First-principles data

We ran PBEsol on rock salt calcium sulfide ((111) in-plane biaxial strain of -0.8%) and found that its computed minimum vertical band gap is 2.948 eV. Measurements on unstrained CaS (Fm-3m) find a smallest direct gap of 5.3 eV.

When B1 lithium fluoride (uniaxial strain ε = +3% along [001]) is calculated with GW (G0W0 from PBEsol), the computed minimum vertical band gap is 13.33 eV. Experimentally, unstrained LiF (NaCl structure, Fm-3m) has a band gap of 13.6 eV.